{"formula": "the reaction Hf(NH3)Cp2Cl2* → Hf(NH3)Cp2Cl* + Cl* on Hf/N-terminated HfN(100)", "xc": "optB88-vdW//rev-vdW-DF2", "remark": "this method puts whole depositions too far uphill", "reaction energy at infinite separation of the adsorbed species [eV]": -0.50}
{"formula": "V_O near the SiO2/4H-SiC(1-100) interface", "case": "2-coordinated site (all Si) in amorphous SiO2, 2.0 Å away from interface 1", "xc": "HSE", "remark": "one site in one model; one charge is only metastable; a nearby site is lower; a lower state of another sort isn't counted; this method missed its lab check", "Fermi level above the 4H-SiC VBM at which charge states +2 and 0 have equal formation energy [eV]": -0.38, "+2/0 defect level measured down from the conduction-band bottom of 4H-SiC [eV]": 3.51, "trap energy E_T − E_V for the +2/0 transition, with respect to the a-SiO2 valence band [eV]": 1.82, "(+2/0) charge transition level below the CBM of amorphous SiO2 [eV]": 5.65, "Fermi level above the 4H-SiC VBM at which charge states +1 and 0 have equal formation energy [eV]": -0.67, "+1/0 defect level measured down from the conduction-band bottom of 4H-SiC [eV]": 3.81}
{"formula": "Mo", "sg": "Im-3m", "case": "Cu-F pair (Cu on Mo's site and F off-centre on a vacant Mo site), 108-site supercell, 2.38 Å apart, on lattice sites 3.15 Å apart, sharing no host neighbours, F beside 4 Mo", "xc": "PBEsol on rescaled r2SCAN geometries", "remark": "the same calculation in r2SCAN missed its lab check on indium's pairs in Cu and Ag; may include binding to the vacancy beside F; the interaction reaches far, so further shells and periodic images may matter", "binding energy of the complex (positive if association is favoured) [eV]": 0.381}
{"formula": "wurtzite AlN", "sg": "P63mc", "case": "Be on Al's site next to a vacancy of N, charge +2, atom: Be with 3 N at 1.69 to 1.70 Å, part of the defect", "xc": "r²SCAN", "ground-state Bader charge of Be [e]": 1.68}
{"formula": "transition state for gas-phase oxidative addition of CH3OH to Ir(CH2CHCH2)(CO)2 to give IrH(CH2CHCH2)(CH3O)(CO)2", "case": "singlet pathway", "xc": "ωB97X-D3(BJ)", "length of the O-H bond being cleaved [Å]": 1.41, "Mayer bond order for the O-H bond being cleaved": 0.32, "length of the developing iridium–oxygen bond [Å]": 2.18, "Mayer bond index for the forming Ir-O bond": 0.41, "length of the developing iridium–hydrogen bond [Å]": 1.64, "Mayer bond index for the forming Ir-H bond": 0.60}
{"formula": "bare Ti(0001)", "case": "O atom (in CO; bonded to C, and to 3 Ti of the surface) of the adsorbed product of the step CoCp(CO)2 → Co(C5H5)(CO)* + CO*, coverage 0.84 per nm²", "xc": "RPBE ΔSCF on r2SCAN+rVV10 geometries", "remark": "its lab check passed, but had no case like this; the product may have lower forms", "E_B(O 1s) (E_F = 0, calibrated to one experimental line) [eV]": 532.37}
{"formula": "zinc-blende gallium(III) phosphide", "sg": "No. 216", "case": "Cd_Ga-H_i pair, charge -1, spin 1/2, about C3v symmetry, nucleus: Ga with 4 P at 2.35 to 2.37 Å and 1 H at 2.57 Å, 2.57 Å from the atom with the most spin, mean of 3 alike", "xc": "r2SCAN on HSE06 geometries", "remark": "this charge is never the stable one", "Voronoi atomic spin population ρ [electrons]": 0.048}
{"formula": "amorphous Ga-Zn-O with Ga:Zn = 1:2", "case": "O atom (neighbours Zn at 1.83 Å (which has 3 O), Zn at 1.90 Å (4 O), Zn at 1.98 Å (4 O); 2.98 Å from the defect) at an O vacancy (charge +2; the missing O was bonded to 4 Zn; nearest metals Zn at 1.9 Å, Zn at 2.1 Å, Zn at 2.4 Å, Zn at 3.0 Å and Zn at 3.3 Å)", "xc": "LAK ΔSCF on r2SCAN geometries", "remark": "not checked against measurements; a learned potential made the glass; without the cell's charged background, about 0.2 eV higher per unit of positive charge", "O 1s core-level binding energy shift relative to the O average in the defect-free film [eV]": -0.75}
{"formula": "SiO2 on Si0.75Ge0.25(110) strained to Si", "case": "O atom (bonded to 2 Si at 1.61 to 1.65 Å with an angle of 138°; 3.3 Å from the defect's centre; 0.4 Å into the amorphous SiO2 from the interface) at a Si dangling bond (backed by three Si, a centre of the Pb family) (charge 0; spin moment 1 μB; 1.0 Å into the Si0.75Ge0.25 from the interface) in a stack", "xc": "PBEsol ΔSCF on HSE06 geometries", "remark": "atoms' shifts narrowly missed their lab check; one small model of the interface", "initial-state component of the O 1s CLS vs. the same atom in the defect-free cell [eV]": 0.00, "contribution of final-state screening to the oxygen 1s XPS shift compared with the same atom without the defect [eV]": -0.03}
{"formula": "O dangling bond (backed by three Hf) with Cl in place of the O near the interface of amorphous HfO2 on monolayer WS2", "case": "1.5 Å deep in a-HfO2, measured from interface 2", "xc": "HSE06+D3(BJ)", "remark": "one site in one model", "total spin magnetisation in charge state 0 [Bohr magnetons]": 0.00, "d_min of the Cl atom (bond to Hf, q = 0) [Å]": 2.577, "Q(Cl) from IAO analysis, charge state 0 [e]": -0.32}
{"formula": "amorphous In-Ga-Zn-O (In:Ga:Zn = 5:1:6)", "case": "O atom (bonded to 2 In and 2 Zn; 3.61 Å from the defect) at interstitial H (charge +1; as a hydroxyl; nearest metals Zn at 2.4 Å, Ga at 2.5 Å, In at 2.7 Å, In at 2.7 Å and In at 3.0 Å)", "xc": "r²SCAN", "remark": "not checked against measurements; a learned potential made the glass; includes a lasting rearrangement of the glass; without the cell's charged background, about 0.2 eV higher per unit of positive charge; with the core hole its sign may differ", "initial-state O 1s core-level binding energy shift relative to the O average in the defect-free film [eV]": -0.17, "initial-state ΔBE(O 1s) vs. the same atom without the defect [eV]": 0.01}
{"formula": "aqueous conversion of [Pt(C2O4)(OH)2(H2O)2] (octahedral, singlet, ligand bound by 2 carboxyl O) to [Pt(C2HO4)(OH)3(H2O)2] (octahedral, singlet, ligand bound by 1 carboxyl O, protonated at carboxyl O)", "case": "balanced by liquid water; ligand, in any protonation state: oxalate", "xc": "r2SCAN-D4/SMD//B3LYP-D4 with no outer waters", "remark": "not checked against measurements", "ΔG⦵ at 25 °C [kJ/mol]": 29.2}